Simulation summary

compound	method	remark	result
La$_{2}$Pd$_{2}$O$_{5}$(110) with a SrPd$_{5}$(0001) overlayer	r²SCAN+rVV10	-	minimum interfacial distance 2.12 Å; interface dipole 1.84 eV
InGaP$_{2}$(001) with an In overlayer	r2SCAN meta-GGA	-	energy per unit interface area 0.419 J/m2
Cu$_{3}$VSe$_{4}$(110) on a hexagonal MoS$_{2}$(0001) substrate	r²SCAN+rVV10 with HSE06 band edges	-	barrier height for holes going from Cu$_{3}$VSe$_{4}$ to MoS$_{2}$ 0.796 eV; barrier height for electrons going from MoS$_{2}$ to Cu$_{3}$VSe$_{4}$ 1.05 eV
GaSb(110) with a hexagonal BN(0001) overlayer	r²SCAN+rVV10	-	separation work 0.226 J/m2; minimum interfacial distance 3.55 Å; interface dipole -0.209 eV
Ba$_{2}$SnO$_{4}$(001) with a Ge(110) overlayer, coincidence cell 2	r²SCAN+rVV10	-	separation work 0.589 J/m2; minimum interfacial distance 1.94 Å; interface dipole 3.22 eV
F-43m BAs(110) on Fm-3m TbN(100)	r²SCAN+rVV10	-	separation work 0.571 J/m2; minimum interfacial distance 3.08 Å; interface dipole 0.943 eV
In$_{0.125}$Al$_{0.8125}$Ga$_{0.0625}$Sb/In$_{0.25}$Ga$_{0.75}$As$_{0.5625}$Sb$_{0.4375}$ heterostructure on a (001) InAs substrate	HSE06 + spin-orbit coupling	-	barrier height for electrons going from In$_{0.125}$Al$_{0.8125}$Ga$_{0.0625}$Sb to In$_{0.25}$Ga$_{0.75}$As$_{0.5625}$Sb$_{0.4375}$ -0.976 eV; barrier height for holes going from In$_{0.125}$Al$_{0.8125}$Ga$_{0.0625}$Sb to In$_{0.25}$Ga$_{0.75}$As$_{0.5625}$Sb$_{0.4375}$ -0.0702 eV; computed band gap E$_{g}$ of In$_{0.125}$Al$_{0.8125}$Ga$_{0.0625}$Sb 1.28 eV; computed band gap E$_{g}$ of In$_{0.25}$Ga$_{0.75}$As$_{0.5625}$Sb$_{0.4375}$ 0.236 eV
TiC(100)/1L InSe contact	r²SCAN+rVV10	-	energy per unit area to separate the interface into unrelaxed slabs 0.361 J/m2; interface distance d 3.21 Å; work function Φ of the contact 4.64 eV; change in vacuum level upon adsorption of the 2D material -0.0330 eV
NaCl(100) on a BaWO$_{4}$(001) substrate	r²SCAN+rVV10 with HSE06 band edges	-	barrier height for holes going from NaCl to BaWO$_{4}$ 0.179 eV; barrier height for electrons going from BaWO$_{4}$ to NaCl 0.649 eV
RbBr(100) on a Ge(111) substrate	r²SCAN+rVV10 with HSE06 band edges	-	barrier height for holes going from RbBr to Ge -3.03 eV; barrier height for electrons going from Ge to RbBr 1.66 eV
P-3m1 Sm2O2S(0001) on Fd-3m Si(111), fit 2	r²SCAN+rVV10	-	minimum interfacial distance 1.70 Å
AgGaTe$_{2}$(110) with a Ni$_{2}$B(110) overlayer	r²SCAN+rVV10	this method failed a lab check: work of separation	separation work 2.24 J/m2